Calculated properties

Within mBJ, Ti$_{2}$MgCaO$_{6}$ in Pmn2$_{1}$ (remark: doubtful) is found to have an electron effective mass m* of 1.41 m_e.

Within v2-sregTM, HgMg$_{3}$S$_{3}$Se in Amm2 (at the lattice parameters of Cd$_{3}$HgS$_{3}$Se) is found to have an electron effective mass m* of 0.20 m_e.